DFT results

Crystal  Symmetry  Theory  Atomic volume [Å³/atom]
RuCoNiAl3  P4mm  DFT (PBEsol)  12.1